Simulation summary

trigonal K$_{2}$O$_{9}$Ta$_{2}$W in P3m1 by r²SCAN -> cell volume per atom 13 Å³ per atom
monoclinic As$_{2}$CaFeLi in P2/m by r²SCAN -> effective mass of electrons 1.58 m0
B3 magnesium sulphide by GGA-PBEsol -> average linear CTE at 300 K from full quasi-harmonic PBEsol calculations 5.1 10⁻⁶/K, PBEsol thermal expansion mode cancellation ratio −α$_{neg}$/α$_{pos}$ at 300 K 42 %; vs measured: MgS (cubic, Fm-3m): linear thermal expansion coefficient 14.6 10⁻⁶/K
monoclinic C$_{2}$IY$_{2}$ in C2/c by r²SCAN -> cell volume per atom 21 Å³ per atom
Sr2ScTaO6 in C2/m by r²SCAN, of the electrons alone, at long wavelengths -> index of refraction 2.072, optical birefringence 0.014
monoclinic CsGeInTe$_{4}$ in C2 by r²SCAN+rVV10 -> calculated electronic band gap 0.9 eV
orthorhombic IrLaRu$_{2}$Si$_{2}$ in Cmmm by r²SCAN -> net magnetic moment μ 0.0 μ_B/atom
tetragonal RuSiTh in P4/nmm by r²SCAN -> crystal density 9.72 g/cm^3, cohesive energy 6.50 eV per atom, total DOS at the Fermi energy 0.418 per eV per atom